| formula | system | functional | remark | O-H bond distance [angstrom] | d(O–C_surf) [angstrom] | acceptor···H separation in the H bond accepted from O–H [angstrom] | H···A contact length of the donated hydrogen bond (A = O) [angstrom] | vertical distance above the highest heavy atom of the adsorbate-free surface [angstrom] |
|---|---|---|---|---|---|---|---|---|
| OCH3-functionalized α-cristobalite SiO2(101) (4.9 groups/nm²) | O atom (in OH; bonded to H, and to C of the surface; accepting an H bond from O, donating an H bond to O) of reacted H2O (split into CH4O (with CH3 from the slab, with no bond to the surface) and H (on O)), coverage 0.61 × 10¹⁴ cm⁻² | r2SCAN+rVV10 | other products may be lower | 0.97 | 1.43 | 1.72 | 1.96 | 0.2 |